With PBE, we obtain for the (1 0 0) orthorhombic TiMo surface [Cmmm] (film thickness 6.3 Å) an electron work function of 3.64 eV.
Calculations on the (0 1 0) orthorhombic CoNiB$_2$ surface [Amm2] (film thickness 8.6 Å) with PBEsol yield an electron work function of 5.05 eV.